Calculated properties

| formula | space group | system | theory | result |
|---|---|---|---|---|
| Pt5PbP | P4/mmm | +2.4% biaxial (110) strain at constant perpendicular cell length | rev-vdW-DF2 | electronic DOS in a window of about ±0.2 eV centered on the Fermi energy 0.356 states/eV per atom |
| LiAgAl2Se4 | I-42m | - | BLYP | compression modulus 41 GPa |
| TlAgCdS2 | P2/c | - | DFT-r2SCAN | average volume per atom 26 Å³/atom |
| Ni2AgSn | Ama2 | at a pressure of 6 GPa | DFT-HSE06 | calculated band gap 0.0 eV |